At the r2SCAN+rVV10 level, the reaction SiHCl(g) → SiHCl* (addition to dangling bonds; the Si atom bridges the two sites) at two neighbouring atoms of a step's edge (bare Si and bare Si) on otherwise H-passivated Si(001)-2×1 surface with non-rebonded SB steps (4.73 nm² slab cell) shows a minimum length of the two newly formed Si-Si bonds in the product state of 2.40 Å and a product r(Si–Si), max of 2 new bonds of 2.40 Å.